compound	symmetry	system	functional	result	experiment
tetragonal Pt2ThO4	I41/a	-	r2SCAN+rVV10	density 12.63 g/cm³; energy above competing phases 114 meV/atom; cohesive energy 6.30 eV/atom	-
rhombohedral ScAlTe3	R3m	-	rev-vdW-DF2	density 4.92 g/cm³; energy above competing phases 7 meV/atom	-
tetragonal Pt2VGa	I4/mmm	-	r²SCAN	density 14.52 g/cm³; energy above competing phases 30 meV/atom; cohesive energy 5.38 eV/atom; states at Fermi level 0.13 per eV per atom	-
monoclinic Bi2MgPtO6	P21/c	-	r²SCAN	density 9.68 g/cm³; energy above competing phases 20 meV/atom; cohesive energy 4.34 eV/atom	-
CsLiF2	Pnma	-	r²SCAN	density 4.13 g/cm³; energy above competing phases 36 meV/atom; cohesive energy 3.99 eV/atom	-
hexagonal EuAlO(BO3)	P-6	-	r²SCAN	density 5.34 g/cm³; energy above competing phases 66 meV/atom; cohesive energy 6.38 eV/atom	-
orthorhombic Bi2O2S	Amm2	-	r2SCAN+D4	density 8.44 g/cm³; energy above competing phases 53 meV/atom	-
tetragonal ZnMn2N2	I4/mmm	-	r²SCAN	density 6.23 g/cm³; energy above competing phases 139 meV/atom; cohesive energy 3.83 eV/atom; states at Fermi level 0.24 per eV per atom	-
orthorhombic Th2MnSi5	Amm2	-	r²SCAN	density 7.44 g/cm³; cohesive energy 5.31 eV/atom; states at Fermi level 0.479 per eV per atom	-
Cs2SnSiI6	I4/m	-	r2SCAN+rVV10	density 4.59 g/cm³; energy above competing phases 86 meV/atom; cohesive energy 2.75 eV/atom	-
rhombohedral P4S3I2	R3m	-	r2SCAN+D4	density 2.76 g/cm³	-
C15 CaAl2	Fd-3m	-	GGA-PBE	density 2.43 g/cm³; energy above competing phases -31 meV/atom; cohesive energy 3.25 eV/atom; states at Fermi level 0.45 per eV per atom	density 2.405 g/cm³ (X-ray density)
cubic Nb3W	Pm-3n	-	GGA-PBE	density 10.73 g/cm³; cohesive energy 7.27 eV/atom; states at Fermi level 1.32 per eV per atom	-
NaZr4S8	P-3m1	no spin	GGA-PBE	density 3.20 g/cm³; cohesive energy 5.46 eV/atom; states at Fermi level 0.38 per eV per atom	-
tetragonal Sr2NiWO6	-	-	r²SCAN	density 6.99 g/cm³	Sr2NiWO6 (tetragonal double perovskite, I4/m): density 6.97 g/cm³ (powder, nanostructure, 292 K, X-ray density, nanocrystalline, 49 nm crystallites, XRD Rietveld refinement)
triclinic TlMnO(OH)3	P-1	-	r2SCAN+U+rVV10	density 6.00 g/cm³	-